First-principles data

Compound; Space group; Functional; Maximum spin moment within an atomic sphere [μB]
MnSb4SeS6; C2/m; r²SCAN+rVV10; 4.26